When a metal with a share of the trapped electrons at interstitial H (charge -1; with two electrons trapped on metals) in a-InGaZnO$_4$ (cooling rate 270 K/ps) is calculated with r2SCAN ΔSCF (remark: not checked against measurements; a learned potential made the glass; most sites may ionize in a larger cell; some sites include a lasting rearrangement of the glass; most sites are probably less stable than at charge +1), the 1σ scatter in ΔE$_B$(Zn 2p) over 7 sites where the atom is Zn is 0.38 eV.
When the Si primary knock-on atom (PKA) in silicon nitride (β-Si3N4 structure, bonded to 4 N, 182-atom cell at 0 K, kicked along [0.18 -0.36 0.18 -1], 49° from pointing at a bonded neighbour, on a line that passes 0.8 Å from the Si atom 4.1 Å ahead) is calculated with r2SCAN molecular dynamics (remark: not checked against measurements), the displacement threshold T$_d$ for residual damage of any type is 64.5 eV and the E$_d$ (Frenkel defect, not necessarily of the primary knock-on atom) is 64.5 eV.